compound, space group, system, method, remark, substitution energy E_sub [eV]
trigonal Mo2S2SeTe, P3m1, "I(Te), 1 out of 4", PET-OMat-S+D3(BJ) (machine-learned potential), -, 0.49
trigonal ordered AgCl0.5Br0.5, P3m1, "Zn(Ag) (next to 1 Br and 3 Cl), 1 out of 18", PET-OMat-S (machine-learned potential), -, -0.31
rhombohedral ordered Sn0.25Si0.25Ge0.5, R3m, "In(Si) (site 2 of 2), 1 out of 8", PBEsol, -, 0.21
AlB2-type ZrB2, P6/mmm, "C substituting for B, 1 in 16", r2SCAN, -, 1.94
rhombohedral PdAu, R-3m, "Pt(Au), -0.5% (0001) biaxial strain ({111} of the parent cubic lattice), 1 out of 16 replaced", PW91, doubtful: it includes the strain energy of another functional's geometry, 0.31
tetragonal SrPd2Ge2, I4/mmm, "La(Sr), 1 out of 5", LDA, doubtful: it includes the strain energy of another functional's geometry, -0.51
cubic ThSc3As4, Pm-3m, "La(Th), 1 out of 4", PET-OMat-S (machine-learned potential), -, -0.03
trigonal In2GaP2As, P3m1, "Se(As), 1 out of 4", MACE-MPA-0 (machine-learned potential), -, -0.13